At the r2SCAN+rVV10 level, a single Ag atom adsorbed on a two-monolayer pseudomorphic Ag film on Ru(0001) (remark: the added element's arrangement is assumed) shows a distance to the nearest Ag atom (at the easiest hop's saddle) of 2.71 Å, a height above the clean surface's outermost atom (at the easiest hop's saddle) of 2.16 Å, a Bader charge (at the easiest hop's saddle) of 0.07 e and a magnitude of its Hirshfeld spin moment (at the easiest hop's saddle) of 0.00 μB. According to optB88-vdW on rev-vdW-DF2 geometries, an ordered monolayer of the sulfonic acid C6H6O3S (R-SO3H → RSO3* + ½ H2, R = phenyl) on bare Ni(111) substrate (areal density 3.85 nm⁻², 2-molecule supercell) (remark: not checked against measurements; noisy by about 0.05 eV) has a work function of the uncoated surface of 5.38 eV. According to optB86b-vdW on r2SCAN geometries, $\mathrm{Sb_{Ta}}$ in hexagonal TaN (P-6m2) (remark: not checked against measurements) has a solution energy (against bulk Sb and bulk Ta) of 5.70 eV. At the r²SCAN level, an O atom (bonded to 1 Ga and 2 Zn; 3.54 Å from the defect) at an O vacancy (charge 0; the missing O was bonded to 1 Ga and 2 Zn; nearest metals Zn at 1.6 Å, Zn at 1.6 Å, Ga at 1.6 Å, Zn at 3.2 Å and Zn at 3.4 Å) in amorphous GaZnO_x (Ga/Zn = 1/5) (remark: not checked against measurements; a learned potential made the glass; with the core hole its sign may differ) shows an initial-state O 1s binding-energy shift (relative to its element's mean in the defect-free film) of -0.32 eV and an initial-state O 1s binding-energy shift (relative to the same atom without the defect) of -0.10 eV. At the HSE level, a vacant O site with 2 N occupying 2 adjacent O sites, near the amorphous Al$_{2}$O$_{3}$/amorphous InGaZnO$_{4}$ interface (in the amorphous Al$_{2}$O$_{3}$, 1.2 Å away from interface 1) (remark: one site in one model) shows a net spin moment (charge state +5) of 3 μB and a largest Hirshfeld spin of one atom, on N (charge state +5) of 1.40 μB. At the binary-encounter-Bethe (BEB) theory on G0W0 levels//ωB97X-D3(BJ) level, gaseous PO2H (name: hydridodioxophosphorus) (remark: not checked against measurements) shows a total electron-impact ionization cross section at 200 eV of 5.07 Å², a total electron-impact ionization cross section at 500 eV of 3.12 Å² and a total electron-impact ionization cross section at 1000 eV of 1.93 Å². At the transition-state theory on HSE06-D3(BJ)//r2SCAN+rVV10 with a CCSD(T) cluster correction level, the etch step (*CH2)SiF3 + HCl(g) → *CH3 + SiClF3(g) (HCl breaking the last Si-C back bond) on (101)-oriented α-cristobalite SiO$_{2}$ with 4.9 single surface silanol groups per square nanometer (1.63 nm² surface cell) (remark: r2SCAN+rVV10 missed its lab check on barriers) shows a log10 of the rate of crossing the barrier in s⁻¹ (from the gas at 1 Torr, per free site, 25 °C) of -31.6, a log10 of the rate of crossing the barrier in s⁻¹ (from the gas at 1 Torr, per free site, 250 °C) of -17.2, a log10 of the rate of crossing the barrier in s⁻¹ (from the gas at 1 Torr, per free site, 600 °C) of -9.4, a log10 of the rate constant of crossing the barrier in s⁻¹ (from the adsorbed state, 25 °C) of -28.9, a log10 of the rate constant of crossing the barrier in s⁻¹ (from the adsorbed state, 250 °C) of -11.5 and a log10 of the rate constant of crossing the barrier in s⁻¹ (from the adsorbed state, 600 °C) of -2.3. According to rev-vdW-DF2, SiHCl$_{3}$ on Me-amd-precovered Co/Si-terminated CoSi(100) (3.2 Me-amd/nm²) (1.56 nm² cell, Me-amd: N,N'-dimethylacetamidinate) (remark: this method missed its lab check on clean surfaces; the layer has a lower arrangement that the search missed) has an adsorption energy (negative if bound) of -0.56 eV. According to transition-state theory on r2SCAN+rVV10, the reaction Al-O + NH3 → Al-NH2 + H-O of one molecule with one Al-O bond in Al$_{3}$O$_{3}$N glass (at one 1.78 Å bond picked for a low transition state and for a low product, with the attacked Al bonded to 4 O and 1 N, and the leaving O to 3 Al at angles of 131° and 134° to the bond) (remark: not checked against measurements; a learned potential made the glass; other bonds change too; may be several orders of magnitude too high; the search is unsure in glasses with a metal; includes the molecule's move from another atom, where it may react more easily; the attacked bond doesn't fully break; no tunnelling or back reaction) has a log10 of the rate constant in s⁻¹ (once the molecule is beside the bond, 25 °C) of 2.9. According to a mean-field microkinetic model on r2SCAN+rVV10//rev-vdW-DF2 (worse than guessing on published processes), thermal ALD of Ir on Ir(100) from Ir(acac)(CO)2, then NH3 (doses: 10 Pa for 2 s then 100 Pa for 10 s, with 5 s purges, acac: acetylacetonate) (remark: this model missed its lab check; the model has no sink for the precursor's carbon, so any that stays limits growth; saturation is unsure, as dense layers rebuild the surface; self-limited growth) has a net Ir growth per cycle (400 °C) of 0.44 atoms/nm². At the HISS level, a silicon vacancy near the interface between SiO$_{2}$ and Si$_{0.75}$Ge$_{0.25}$(110) strained to the Si lattice (distance into Si$_{0.75}$Ge$_{0.25}$ from interface 1: 8.7 Å, first coordination shell of 3 Ge and 1 Si) (remark: one site in one model; not converged with the cell's size; the same calculation in HSE06 missed its lab check) shows an effective correlation energy U (charge +1) of 0.24 eV and an effective correlation energy U (charge 0) of 0.73 eV. At the RPBE//r2SCAN+rVV10 level, the reaction PH2C(CH3)3(g) → PHC(CH3)3* + H* (dissociative adsorption) at the two atoms of one dimer (bare As and bare As) on clean (001) surface of InAs in the β2(2×4) structure (for a top dimer in a 2.96 nm² periodic cell) (remark: not checked against measurements) shows a reaction energy (from the separated reactants to the product) of 0.61 eV. At the r2SCAN on HSE06 geometries level, C on O's site next to Ca on Al's site in α-Al2O3 (R-3c) (charge -1, spin 1, about C1 symmetry) (remark: such values missed their lab check; not corrected for spin contamination; values under 150 MHz may be the supercell's) shows a zero-field splitting D (spin-spin part only) of 23127 MHz and a size of the zero-field splitting E (spin-spin part only) of 108 MHz. At the ωB97M-V/SMD//B3LYP-D4 level, the second intermediate in the aqueous cleavage of the Si-Si bond of Si(OH)3-SiH2SiH3 (a cluster model of silicon) by water (3 further explicit waters, in pure water, associative path; at this point: with the bond broken and a new group on the center) shows an intrinsic atomic orbital charge on the central Si of 1.96 e and an intrinsic atomic orbital charge on the leaving Si of -0.31 e. At the r²SCAN level, an In atom (bonded to 5 O; 3.89 Å from the defect) at an O vacancy with one H 3.8 Å away (charge -1; as H on metal; the missing O was bonded to 1 Ga and 2 Zn; the metals nearest to the vacant site are In at 1.6 Å, In at 1.8 Å, Zn at 1.9 Å, Zn at 3.5 Å and In at 3.6 Å) in amorphous In-Ga-Zn-O (In:Ga:Zn = 5:1:3) (remark: such values missed their lab check, which had only other elements; a learned potential made the glass; it may ionize in a larger cell; metals trap two of the electrons, and in HSE06 such forms are almost never as stable as charge +1) shows a quadrupole coupling C_Q of ¹¹⁵In of -190 MHz and a field-gradient asymmetry η of 0.71. According to HSE06 ΔSCF on r2SCAN+rVV10 geometries, a C atom (in C5H7O2; bonded to H and 2 C) of reacted acetylacetone (enol) (split into C5H7O2 (on Hf) and H (on O)) on (-111)-oriented monoclinic HfO$_{2}$ with a hydroxylated surface holding 2.3 terminal OH, 2.3 bridged OH and 2.3 H$_{2}$O per square nanometre (coverage = 0.76/nm2) (remark: its lab check passed, but had no case like this; other products may be lower) has a core-level C 1s binding energy (from the vacuum level of the adsorbate-free surface, calibrated to one measured line) of 289.03 eV. At the LDA on r2SCAN+rVV10 geometries level, a vacuum-separated Hf$_{0.5}$Zr$_{0.5}$O$_{2}$ (111) slab containing 6 cation layers and constructed from the monoclinic structure (space group P21/c) (Hf and Zr in alternate planes, bare, 2 Y on Hf sites and 1 O vacancy per 49 Å² cell, dopants in the second cation layer) (remark: not checked against measurements) shows a solution energy (taking up bixbyite Y2O3 and giving off monoclinic HfO2) of 0.097 eV per Y and a change on doping in the vacuum-level step (face near the dopants minus far face) of -0.72 eV. According to r²SCAN, an O atom (neighbours Ga at 1.87 Å (which has 4 O), In at 2.09 Å (4 O), In at 2.15 Å (5 O); 2.56 Å from the defect) at an O vacancy with one H 3.0 Å away (charge 0; as H on metal; the missing O was bonded to 2 In, 1 Ga and 1 Zn; the metals nearest to the vacant site are In at 1.9 Å, In at 2.0 Å, In at 2.6 Å, In at 2.9 Å and In at 3.4 Å) in amorphous In-Ga-Zn-O (In:Ga:Zn = 2:3:1) (remark: a learned potential made the glass; the structure isn't a minimum in HSE06; this form is never the stable one in HSE06) has a net s spin on the atom (in its PAW sphere) of 0.007 electrons and a net p spin on the atom (in its PAW sphere) of 0.072 electrons. At the r²SCAN level, $\mathrm{Si_{Sb}}$ in GaSb (charge -1, Td symmetry, local vibrational mode: the only one, 3-fold degenerate) shows an isotope shift of the harmonic wavenumber (³⁰Si in place of ²⁸Si at the defect's Si) of -9.5 cm-1. At the PBEsol on HSE06 geometries level, $\mathrm{V_{O}}$–$\mathrm{As_{Ge}}$ in rutile GeO$_{2}$ (charge 0, spin 1/2, about Cs symmetry, nucleus: O with 3 Ge at 1.86 to 1.96 Å, 1.96 Å from the atom with the most spin, mean of 2 alike) (remark: this charge is never the stable one) shows an isotropic ¹⁷O hyperfine coupling a of -79.6 MHz, an axial ¹⁷O hyperfine coupling b (A∥ = a + 2b) of -7.24 MHz, a quadrupole coupling eQVzz/h of ¹⁷O of 7.65 MHz and a net spin on the atom (in its Voronoi cell) of 0.056 electrons. At the r²SCAN level, one additional Rh atom in a low-density amorphous SiO$_{2}$ network (for q = -1, averaged over cells with only the lowest-energy site of each counted) (remark: this method missed its lab check; the glass is a bond-switching model) shows a distance from Rh to its nearest atom of 2.01 Å. According to HSE06 ΔSCF on r2SCAN+rVV10 geometries, a C atom (bonded to 3 H and N; C-N 1.45 Å) of intact adsorbed Zr(NMe2)4 on surface-hydroxylated m-ZrO$_{2}$(-111) (4.5 OH_br/nm²) (coverage = 0.75/nm2) (remark: not checked against measurements; a bond of the surface opens) has a core-level C 1s binding-energy shift (relative to C bonded to 3 H and N in gaseous Zr(NMe2)4, a mean over 8 such atoms) of -0.36 eV. According to GGA-PBEsol, Mg/Ta co-substituted Hf$_{0.5}$Zr$_{0.5}$O$_{2}$ (monoclinic, P21/c) with cation fractions of 6.25% and 12.5%, respectively (relaxed lattice parameters and positions (zero stress), one Hf$_{13}$Zr$_{13}$Ta$_{4}$Mg$_{2}$O$_{64}$ SQS, no configurational averaging) (remark: not checked against measurements) has a shortest edge of the pseudocubic cell of 5.087 Å, a middle edge of the pseudocubic cell of 5.164 Å and a longest edge of the pseudocubic cell of 5.267 Å. At the optB88-vdW on rev-vdW-DF2 geometries level, an ordered monolayer of C6H6O (R-OH → RO* + ½ H2, R = phenyl) on bare Cu(100) substrate (areal density 5.26 nm⁻², 2-molecule supercell) (remark: this kind of calculation missed its lab check; such changes were mostly too negative; noisy by about 0.05 eV) shows a change in work function on coating of -0.52 eV.